Calculated properties

Li2BaAsP [I4mm] was studied in DFT (PBEsol), where its shear modulus (Hill average) equals 39.02 GPa, its Young's modulus (Hill average) equals 90.43 GPa, its elastic constant C11 equals 107.0 GPa, its elastic constant C12 equals 23.82 GPa, its elastic constant C13 equals 20.37 GPa and its elastic constant C33 equals 65.72 GPa.
Within Stillinger-Weber (force field), Cd3 Hg1 Se7 Zn3 [R3m, no. 160] is found to have a shear modulus (Hill average) of 28.11 GPa, a Young's modulus (Hill average) of 72.76 GPa, an elastic constant C11 of 107.3 GPa, an elastic constant C12 of 42.57 GPa, an elastic constant C13 of 35.02 GPa and an elastic constant C33 of 93.57 GPa.
Mo2 Nb1 Ta1 W8 [Cm, no. 8] was studied in PET-OMAD-S (machine-learned potential), where its shear modulus (Hill average) equals 104.5 GPa, its Young's modulus (Hill average) equals 277.4 GPa, its highest zone-centre vibration of the computed cell equals 253.2 cm⁻¹, its energy of mixing from NbW4Mo and TaW4Mo in the Amm2 structure equals 0.310 meV/atom, its Poisson's ratio (Hill average) equals 0.327 and its longitudinal speed of sound in a polycrystal equals 4.914 km/s.
Within MACE-MPA-0 (machine-learned potential), Ge4 Ni2 Ti1 Zr1 [P4mm, no. 99] is found to have a shear modulus (Hill average) of 66.97 GPa, a Young's modulus (Hill average) of 168.9 GPa, an elastic constant C11 of 202.2 GPa, an elastic constant C12 of 89.41 GPa, an elastic constant C13 of 90.95 GPa and an elastic constant C33 of 136.1 GPa.
Fe2 Pd1 [Fd-3m, no. 227] was studied in HSE06 hybrid DFT (remark: doubtful), where its shear modulus (Hill average) equals 73.95 GPa, its Young's modulus (Hill average) equals 190.6 GPa, its elastic constant C11 equals 214.2 GPa, its elastic constant C12 equals 118.5 GPa, its elastic constant C44 equals 99.05 GPa and its Poisson's ratio (Hill average) equals 0.289.
O3 Zn1 Zr1 [Pnma, no. 62] was studied in rigid-ion Morse (force field), where its shear modulus (Hill average) equals 96.14 GPa, its Young's modulus (Hill average) equals 226.4 GPa, its Poisson's ratio (Hill average) equals 0.177, its longitudinal speed of sound in a polycrystal equals 6.447 km/s, its transverse speed of sound in a polycrystal equals 4.038 km/s and its elastic Debye temperature equals 586.2 K.
Cd1 O6 Se1 Ti1 [P312, no. 149] was studied in DFT (PBEsol), where its shear modulus (Hill average) equals 48.84 GPa, its Young's modulus (Hill average) equals 130.2 GPa, its elastic constant C11 equals 271.6 GPa, its elastic constant C12 equals 148.1 GPa and its elastic constant C13 equals 70.64 GPa.
Within PET-OMAD-S (machine-learned potential), S1 Se2 Sn5 Te2 [R3m, no. 160] is found to have a shear modulus (Hill average) of 21.82 GPa, a Young's modulus (Hill average) of 56.89 GPa, an elastic constant C11 of 76.41 GPa, an elastic constant C12 of 25.82 GPa, an elastic constant C13 of 42.00 GPa and an elastic constant C33 of 62.32 GPa.